First-principles data

Y3ScSe4 [Cmmm, #65] / r²SCAN / Sc–Se nearest-neighbor distance: 2.79 angstrom / Y–Se nearest-neighbor distance: 2.85 angstrom
ZnMo2O4 [P1, #1] / r2SCAN+U / modulus of elasticity in shear: 46.5 GPa / Young's modulus E: 127 GPa / transverse contraction ratio: 0.37 / volumetric mass density: 6.40 g/cm3 / hydrostatic bulk modulus: 158 GPa / universal elastic anisotropy (AU): 0.13
Ti5AlSb3 [P63/mcm, #193] / r²SCAN / energy width ΔE of the hyperbolic window: 0.00 eV / ⟨ε2^inter⟩ (800–2500 nm): 43
La2Ir4Ga3Sn [P-4m2, #115] / r²SCAN / CIELAB lightness: 78 / CIELAB a* (+ red, − green): 1 / CIELAB b*: 2 / chroma (C*ab): 2
Sr2MnCrO6 [P4/mmm, #123] / r2SCAN+U / d ln M/d ln V: 0.63 / hydrostatic bulk modulus: 187 GPa
U4Ru7As6 [Im-3m, #229] / r²SCAN / density of states at the Fermi level: 0.45 per eV per atom
Cd4MnTe4Se [I-4, #82] / r2SCAN+rVV10 / electron density-of-states effective mass: 0.15 m0 / conduction-band effective DOS at 300 K: 1.4e+18 cm⁻³ / ΔE to next CB (same spin): 0.76 eV / hole eff. mass: 0.98 m0 / valence band DOS mass: 2.4 m0 / effective valence band density of states (300 K): 9.3e+19 cm⁻³
Rb3GaS3 [C2/m, #12] / r2SCAN+rVV10 / electron effective mass at 14° from [101]: 0.32 m0 / electron mass parallel to the b-axis: 0.34 m0 / electron effective mass at 7° from [10−1]: 0.39 m0
ZrZn11Al [C2/m, #12] / r²SCAN / ε2 at 0.5 eV excluding the intraband (Drude) term: 45 / ε2 at 0.75 eV excluding the intraband (Drude) term: 29 / ε2 at 1 eV excluding the intraband (Drude) term: 31 / ε2 at 1.25 eV excluding the intraband (Drude) term: 32 / ε2 at 1.5 eV excluding the intraband (Drude) term: 33 / ε2 at 2 eV excluding the intraband (Drude) term: 36
LaRhGa6 [P4/mmm, #123] / r²SCAN / bare Drude plasma energy: 4.99 eV / minimum unscreened ħω_p over polarizations: 4.15 eV / lowest volume plasmon energy Ep: 14.34 eV / plasmonic quality factor −ε1/ε2 at 633 nm: 0.16 / αs (opaque sample): 38 % / T_vis of a 10 nm film: 24 %
Cu3Sn [Pm-3m, #221] / r²SCAN / elastic stiffness constant C11: 172 GPa / elastic stiffness constant C12: 103 GPa / elastic stiffness constant C44: 56.9 GPa
sodium aluminum tetrafluoride [P21/c, #14] / HSE06 / computed band gap: 9.40 eV
ScZrNiRu [F-43m, #216] / r²SCAN / formation energy: -0.55 eV/atom
ScCo2Sn2 [Pmmn, #59] / r²SCAN / computed band gap: 0.00 eV
BaSrSn [F-43m, #216] / r2SCAN+SOC / r²SCAN bandgap including SOC: 0.48 eV
orthorhombic copper metagermanate / r2SCAN+U+rVV10 / size of the Ge NMR quadrupolar coupling CQ: 18.7 MHz / max. NQR freq. (Ge): 3.11 MHz